First-principles data

According to r2SCAN+rVV10, HNEt2 adsorbed on bare Rh(111) (coverage 1.01 per nm², intact) has a closest bonding distance of adsorbate N to surface Rh of 2.16 Å, a largest C-N bond length change, adsorbed minus free molecule of 0.034 Å and a largest C-H bond length change, adsorbed minus free molecule of -0.013 Å.

At the HSE06 ΔSCF on r2SCAN+rVV10 geometries level, a C atom (bonded to O and Mo; one of 6 alike) of intact adsorbed Mo(CO)6 on fluorinated monoclinic HfO2(-111), with 18.3 F per nm² (coverage 0.76 per nm²) (remark: not checked against measurements; the surface is metastable, as it has a lower form; a bond of the surface opens) shows a core-level C 1s binding-energy shift (relative to C bonded to O and Mo in gaseous hexacarbonylmolybdenum) of -0.09 eV.

According to ωB97M(2)//PBE0-D3(BJ), the gas-phase reaction Sn(tBu)(NMe2)3 + HF → SnF(NMe2)3 + isobutane (remark: not checked against measurements; the barrier from the reactants' complex may be much higher) has a one-step barrier height in enthalpy at 298 K with respect to the free reactants of 104.0 kJ/mol.

At the RPBE level, pseudomorphic Cu on Al(110) (remark: the same calculation in r2SCAN+rVV10 missed its lab check on wetting; two layers have merged into one denser, buckled layer) shows a ΔE_f (ML 2) per atom vs. unstrained bulk metal of 0.30 eV and a ΔE_f (ML 3) per atom vs. unstrained bulk metal of -0.12 eV.